At the HSE06-D3(BJ)//r2SCAN+rVV10 level, the reaction OH* + BuPO3H2 → O2P(OH)Bu* + H2O (BuPO3H2 = butylphosphonic acid) on OH-terminated amorphous HfO2 (6.7 OH nm⁻²) (slab cell with a surface area of 1.19 nm²) (remark: r2SCAN+rVV10 missed its lab check on barriers; a higher saddle may lie on the way; a lower path may exist; one patch of a glass that a learned potential made) shows an activation barrier (from the adsorbed state) of 0.15 eV, a transition-state energy (relative to the separated reactants) of -2.18 eV and a largest barrier from a minimum on the path itself of 0.29 eV.
At the rev-vdW-DF2//r2SCAN+rVV10 level, the reaction O-Hf(C5H5)(NMe2)2* + NH3 → O-Hf(C5H5)(NH2)(NMe2)* + HNMe2 (co-reactant's ligand exchange; following O-H* + HfCp(NMe2)3 → O-Hf(C5H5)(NMe2)2* + HNMe2; the grafted Hf is bonded to one O of the surface) on α-cristobalite SiO2(101) with 4.9 single silanols per nm² (1.63 nm² cell) (remark: r2SCAN+rVV10 missed its lab check on barriers; a higher saddle may lie on the way; a lower path may exist) shows an activation barrier (from the adsorbed state) of 1.20 eV and a transition-state energy (relative to the separated reactants) of 0.51 eV.
According to optB88-vdW//r2SCAN+rVV10, the reaction [C5H14NSi]* + Hf(NEtMe)4 → NEtMe* + [C5H14NSi]Hf(NEtMe)3* (Hf(NEtMe)4 = tetrakis(ethylmethylamido)hafnium) at a full inhibitor layer of (dimethylamino)trimethylsilane (bound by SiMe3(NMe2) → SiC5H14N* + ½ H2; 2.0 per nm²) on pristine W(110) (slab cell with a surface area of 1.48 nm²) (remark: not checked against measurements; from a constrained structure, not a true saddle; its electronic state is in doubt) has an activation barrier (from the adsorbed state) of 2.59 eV.
According to r2SCAN+rVV10, the reaction HfCp2Me2 → Hf(C5H5)2Me* + Me* (HfCp2Me2 = bis(cyclopentadienyl)dimethylhafnium) on clean TiN(100) surface (slab cell with a surface area of 1.16 nm²) (remark: this method missed its lab check on barriers) has an activation barrier (from the adsorbed state) of 1.02 eV and a transition-state energy (relative to the separated reactants) of 0.01 eV.